First-principles data

formula; case; method; remark; net charge of the gas-derived atoms at the transition state from Bader analysis [e]; summed Bader partial charge of the atoms supplied by the gas (after reaction, before product desorption) [e]
hydroxylated (101) face of α-cristobalite (SiO2) bearing 4.9 Q³ silanols per nm²; etch step (*O)3Si(CF3) + HCl(g) → (*O)2SiCl(CF3) + *OH (HCl breaking the Si-O back bond), lateral cell size: 1.63 nm²; r²SCAN+rVV10; charges from the smooth valence density; -0.03; -0.05